When CsKNa2Mg4Bi4 (I4mm) is calculated with PBE0, the computed smallest direct gap is 1.255 eV.
When monoclinic In2BAl5N8 (Cm) is calculated with GW (G0W0 from r²SCAN), the computed smallest direct gap is 3.473 eV.
We ran DSH on monoclinic Ir2SbAsS2 (P21) and found that its computed smallest direct gap is 2.220 eV.
We ran LAK on 21R-SiC (R3m) (+6.75% shear strain between [1-100] and [11-20]) and found that its computed smallest direct gap is 3.588 eV. Experimentally, unstrained SiC (cubic, F-43m) has a smallest direct gap of 6.0 eV (300 K).
We ran hybrid DFT (HSE06) on monoclinic AlNbO4 (C2/m) (+1.5% uniaxial strain along [010], other dimensions held) and found that its computed smallest direct gap is 5.417 eV, its energy relative to the unstrained cell is 2.846 meV/atom and its uniaxial stress, positive in tension is 5.127 GPa.
When orthorhombic yttrium tantalum oxide (Y3TaO7) (Cmcm) (-2% biaxial strain in the (010) plane) is calculated with AK13, the computed smallest direct gap is 4.041 eV.
We ran ωB97X on monoclinic strontium titanium oxide (Sr2Ti3O8) (C2/m) and found that its computed smallest direct gap is 9.672 eV and its median energy of the optical transitions is 14.11 eV.
When rhombohedral Zn6SnSSe6 (R3m) is calculated with HISS, the computed smallest direct gap is 2.100 eV and the hole mass (harmonic mean over directions) is 2.504 m_e.
When CsK2Cu3C6 (C2/m) is calculated with optB88-vdW, the computed smallest direct gap is 2.003 eV.
We ran hybrid DFT (HSE06) on monoclinic Ag2ZnSnS3Te (Cm) and found that its computed smallest direct gap is 0.961 eV.
We ran HISS+SOC on rhombohedral BePb3Te3S (R3m) and found that its computed smallest direct gap is 1.282 eV and its hole mass (harmonic mean over directions) is 0.373 m_e.
We ran hybrid DFT (HSE06) on trigonal Cd3Hg3SSe5 (P3m1) and found that its computed smallest direct gap is 0.593 eV and its hole mass (harmonic mean over directions) is 0.164 m_e.
When cubic CaSiO3 perovskite (-2.25% biaxial strain in the (001) plane, other dimensions held) is calculated with WC, the computed smallest direct gap is 5.440 eV.
We ran hybrid DFT (HSE06) on monoclinic cadmium chloride (CdCl3) (C2) and found that its computed smallest direct gap is 4.212 eV.
We ran GW (G0W0 from HSE06) on antifluorite Rb2O and found that its computed smallest direct gap is 3.935 eV.
We ran hybrid DFT (HSE06) on trigonal SnZn2SeTe2 (P3m1) and found that its computed smallest direct gap is 1.455 eV.